{"formula": "OsBr2F2", "sg": "Cmmm", "xc": "HSE06 hybrid DFT", "calculated least direct gap [eV]": 2.46}
{"formula": "Ca2Sr2Sb2O", "sg": "I4/mmm", "xc": "HSE06 hybrid DFT", "calculated least direct gap [eV]": 1.54}
{"formula": "Ba2ZnO3", "sg": "Pnma", "xc": "HSE06 hybrid DFT", "calculated least direct gap [eV]": 4.02}
{"formula": "Gd3(BO3)S3", "sg": "P-1", "xc": "HSE06 hybrid DFT", "calculated least direct gap [eV]": 2.43}
{"formula": "calcite-type InBO3", "xc": "HSE06 hybrid DFT", "calculated least direct gap [eV]": 5.19}
{"formula": "P2TeS2", "sg": "C2/m", "xc": "HSE06 hybrid DFT", "calculated least direct gap [eV]": 1.56}
{"formula": "Sn2MgO5", "sg": "C2/c", "xc": "HSE06 hybrid DFT", "calculated least direct gap [eV]": 3.84}
{"formula": "Ti7Fe13O30", "sg": "P1", "xc": "HSE06 hybrid DFT", "calculated least direct gap [eV]": 1.08}
{"formula": "ordered MgTe0.25Se0.75", "sg": "R-3m", "xc": "HSE06 hybrid DFT", "calculated least direct gap [eV]": 2.10}
{"formula": "Ca2BiO6As", "sg": "Cmc2_1", "xc": "r2SCANh", "calculated least direct gap [eV]": 4.56, "calculated band gap with spin-orbit coupling [eV]": 4.15, "density [g/cm³]": 5.22, "energy above competing phases [meV/atom]": -26}
{"formula": "NaAsTe2", "sg": "C2/c", "xc": "HSE06 hybrid DFT", "calculated least direct gap [eV]": 1.19}
{"formula": "Rh2O3(II)-type In2O3", "xc": "HSE06 hybrid DFT", "calculated least direct gap [eV]": 2.54, "experiment": "In2O3 (Ia-3): band gap 2.6 eV"}